Formula  Symmetry  Case  Theory  Remark  Magnetic moment per atom [Bohr magnetons per atom]
Na2V2O3S3  R3, no. 146  on the lattice of Na2Ta2O3S3  HSE06 hybrid DFT  doubtful  0.14